Crystal & System & Functional & Normal component of the SiH$_2$ kinetic energy after 182.15 fs [eV] \\
\hline
Si0.5Ge0.5(100)-(2×1), with one H on each dimer atom, then modified (added HCl: 1.6 per nm²) & recoil ejection of SiH2 from the surface, kick along the outward normal to the group SiH2 as a whole, which has 1 Si-Si and 1 Si-Ge bonds to the surface and whose Si lies 1.87 Å below the highest atom, 1.22 nm² cell at 0 K, one trajectory after a recoil of 5.673 eV & r2SCAN molecular dynamics & 0.14 \\